Within MS2, orthorhombic TiAu2Se3 in Imm2 is found to have a ΔH_f of -0.34 eV atom⁻¹.